According to DFT (r2SCAN), Cd2Lu (P6/mmm, #191) has a nearest neighbours (Cd–Cd) of 2.82 Å and a nearest neighbours (Lu–Cd) of 3.28 Å. At the DFT (r2SCAN) level, NaPuC2O6 (Pmc2_1, #26) shows a net magnetic moment of 0.0 μB/atom. At the DFT (r2SCAN) level, Mg2Pt3Ge (P63/mmc) shows a states at the Fermi level of 0.31 per eV per atom. According to r2SCAN+rVV10, C3H11ClNOP (P-1, #2) has a distance to the next valence band of 0.00 eV. At the DFT (r2SCAN) level, Pt9Fe2Mo (P4/mmm, #123) shows a net magnetic moment of 0.1 μB/atom. At the r2SCAN + SOC level, ordered NaGe0.5Si0.5S2 (Pmn2_1, #31) shows a valence spin splitting of 1 meV and a conduction spin splitting of 0.00 meV. According to r2SCAN+rVV10, C30H26F8N4O2 (P-1, #2) has a theoretical band gap of 3.5 eV. At the r2SCAN+rVV10 level, C16H12Cl2O4 (P-1, #2) shows an electron density of states mass of 7.9 m_e, an effective density of conduction states at 300 K of 5.5e+20 per cm³, a distance to the next conduction band of 0.01 eV, a hole mass of 13 m_e, a hole density of states mass of 7.4 m_e and an effective density of valence states at 300 K of 5e+20 per cm³.